First-principles data

substitutional N on the O site plus added H near the a-SiO2/a-InGaZnO4 heterointerface (interface model 2) (3.5 Å into the amorphous InGaZnO4 from interface 2) was studied in hybrid DFT (HSE06) (remark: one site in one model; the passivant doesn't stay bonded at the defect; this method missed its lab check), where its a_iso (14N, atom with the most spin, q = +1) equals 31.6 MHz.